Calculated properties

MAX-phase Hf2AlC was studied in DFT-r2SCAN, where its K_0 equals 145 GPa.
CsFe(SO4)2 (space group P-3) was studied in r2SCAN+U, where its K_0 equals 29 GPa.
Within DFT-r2SCAN, La3HgN (space group Imma) is found to have a K_0 of 69 GPa.
V2BAs (space group R-3m) was studied in DFT-PBE, where its K_0 equals 170 GPa.
Within DFT-PBE, ZrFeSi3 (space group Cmmm) is found to have a K_0 of 147 GPa.
Cs3Zn4Sb5O18 (space group C2/m) was studied in r2SCAN+rVV10, where its K_0 equals 56 GPa.
Nb2WAu2 (space group I4/mmm) was studied in DFT-r2SCAN, where its K_0 equals 213 GPa.
As measured, BeB2 (P6/mmm) has a bulk modulus of 163 GPa (ceramic, contains a small amount of Be2B, sample density 2.25 g/cm3). BeB2 (space group F-43m) was studied in DFT-r2SCAN, where its K_0 equals 222 GPa.
Within r2SCAN+U, BeTi2O3 (space group Amm2) (spin-paired calculation) is found to have a K_0 of 207 GPa.
Experimentally, LiBr (Fm-3m) has a bulk modulus of 24.1 GPa (ultrasonic). wurtzite LiBr was studied in DFT-PBE, where its K_0 equals 19 GPa.
Within r2SCAN+rVV10, α-HfNI is found to have a K_0 of 44 GPa.
Within r2SCAN+rVV10, NaAuF4 (space group I4/mcm) is found to have a K_0 of 45 GPa.
Within DFT-r2SCAN, GdCoIr2B2 (space group Cmmm) is found to have a K_0 of 241 GPa.
Within DFT-r2SCAN, V3BC (space group Cmcm) is found to have a K_0 of 270 GPa.
When MnO (Fm-3m) is measured, the bulk modulus is 149 GPa (300 K, adiabatic). MnO (space group I-4m2) was studied in r2SCAN+rVV10, where its K_0 equals 124 GPa.
Within r2SCAN+rVV10, Eu3Be3AsP2 (space group P-62m) is found to have a K_0 of 76 GPa.
Within DFT-r2SCAN, VCrB4 (space group R3m) is found to have a K_0 of 262 GPa.
IrSbS (space group P2_1/c) (spin-paired calculation) was studied in DFT-r2SCAN, where its K_0 equals 148 GPa.
CaCoGaSi (space group Cmcm) was studied in DFT-r2SCAN, where its K_0 equals 89 GPa.
Within DFT-PBE, rock-salt PrN is found to have a K_0 of 133 GPa.
Within DFT-PBE, TiBF (space group Cmcm) is found to have a K_0 of 175 GPa.
Within DFT-r2SCAN, NbRh3 (space group Pm-3m) (no spin) is found to have a K_0 of 274 GPa.
TiNi4Zn3 (space group Im-3m) was studied in DFT-PBE, where its K_0 equals 150 GPa.
Within DFT-r2SCAN, HfTi2O2 (space group Cmmm) is found to have a K_0 of 203 GPa.
Ti(SeO3)2 (space group P-3) was studied in r2SCAN+rVV10, where its K_0 equals 30 GPa.
Within r2SCAN+rVV10, Ba3Sn2O5(OH)4 (space group C2/m) is found to have a K_0 of 108 GPa.
GeSi7 (space group I-42m) was studied in DFT-PBE, where its K_0 equals 85 GPa.
HfGa3 (space group Pm-3m) was studied in DFT-PBE, where its K_0 equals 96 GPa.
CdSeO4 (space group Cmcm) was studied in r2SCAN+rVV10, where its K_0 equals 55 GPa.
Within DFT-PBE, BaB3C3 (space group Pm-3n) is found to have a K_0 of 215 GPa.
LaAuSn (space group P6_3/mmc) was studied in DFT-r2SCAN, where its K_0 equals 74 GPa.
Within DFT-r2SCAN, Pt7ZnSi (space group Amm2) is found to have a K_0 of 238 GPa.